compound; system; theory; remark; Maxwellian EII rate coefficient at kT_e = 2 eV [m³/s]; Maxwellian EII rate coefficient at kT_e = 3 eV [m³/s]; Maxwellian EII rate coefficient at kT_e = 5 eV [m³/s]; Maxwellian EII rate coefficient at kT_e = 10 eV [m³/s]
gaseous Sr(O2CH)2; name: bis(formato)strontium; binary-encounter-Bethe (BEB) theory on G0W0 levels//ωB97X-D3(BJ); not checked against measurements; 2.2e-16; 2e-15; 1.4e-14; 8.1e-14
gaseous GaMe2(NEt2); name: (diethylamido)dimethylgallium; binary-encounter-Bethe (BEB) theory on G0W0 levels//ωB97X-D3(BJ); not checked against measurements; 7.1e-16; 5.2e-15; 3.3e-14; 1.7e-13